Simulation summary

SnSi4C5 (R3m) was studied in PET-OMat-S (machine-learned potential), where its elastic constant C44 equals 132.2 GPa.